Crystal; Case; Method; Remark; Energy relative to AbC AbbA stacking [meV per unit cell]; Vertical separation between the closest atomic planes of neighboring layers [Å]; Dipole potential step (upper vacuum relative to lower vacuum) [mV]
bilayer of GaSe-type Ga2SSe (S-Ga-Ga-Se from the bottom) on PtSe2 with its upper layer shifted 5/6 of the cell's long diagonal from AbC CaaC stacking; planes lettered upward from the bottom, anions in caps, common lattice by strain, AbC AbbA at slide fraction 1/3; r²SCAN+rVV10; not checked against measurements; 46.28; 3.559; 291.6
parallel bilayer of GaSe-type AlS on HfS2 with its upper layer shifted 5/12 of the cell's long diagonal from AbC CaaC stacking; planes lettered upward from the bottom, anions in caps, common lattice by strain, AbC AbbA at slide fraction 1/3; r²SCAN+rVV10; not checked against measurements; 8.46; 3.191; 76.9
parallel bilayer of GaSe-type AlSe on SnS2 with its upper layer shifted 7/12 of the cell's long diagonal from AbC CaaC stacking; planes lettered upward from the bottom, anions in caps, common lattice by strain, AbC AbbA at slide fraction 1/3; r²SCAN+rVV10; not checked against measurements; 7.00; 3.282; 78.4